r2SCAN+D3(BJ)-ATM run on Nb2IrAl5 (C2/m) finished: cell volume per atom = 15.7 Å³ per atom
SevenNet-l3i5 (machine-learned potential) run on tetragonal ZrIr2Si3 (#139) finished: cell volume per atom = 16.5 Å³ per atom
r2SCAN+D3(BJ) run on trigonal ordered MoS0.5Se1.5 (#156), -1.5% biaxial strain in the (0001) plane finished: energy relative to the unstrained structure = 7.224 meV/atom, half-trace of the in-plane stress tensor (compression negative) = -3.830 GPa
HSE06 run on monoclinic TaCr2Mo8 (#12) finished: E_form = 0.20 eV/atom
r2SCAN+rVV10 run on rhombohedral B3N2As (#155), -0.75% biaxial strain in the (0001) plane finished: cell parameter a = 4.382 Å, c-axis lattice parameter = 28.39 Å, calculated density = 2.857 g cm⁻³, average distance from each atom to its closest neighbor = 1.541 Å, min. N–1NN distance = 1.426 Å, longest N–X distance (X = first-shell neighbor) = 1.461 Å
r2SCAN run on tetragonal Cs4RbAuO2Se (#123) (remark: doubtful) finished: orientationally averaged effective hole mass (harmonic average) = 1.803 m0
PET-OMAD-S (machine-learned potential) run on tetragonal Li8Ag (#139) finished: shear modulus (VRH average) = 8.07 GPa, polycrystalline Young's modulus (Hill) = 21.11 GPa, elastic stiffness coefficient c11 = 33.51 GPa, elastic stiffness coefficient c12 = 6.35 GPa, elastic stiffness coefficient c13 = 14.90 GPa, elastic stiffness coefficient c33 = 25.58 GPa
SevenNet-0 (machine-learned potential) run on tetragonal Cs3NiO2 (#136) finished: shear modulus (VRH average) = 9.71 GPa, polycrystalline Young's modulus (Hill) = 24.62 GPa, elastic stiffness coefficient c11 = 43.30 GPa, elastic stiffness coefficient c12 = 14.36 GPa, elastic stiffness coefficient c13 = 11.44 GPa, elastic stiffness coefficient c33 = 16.68 GPa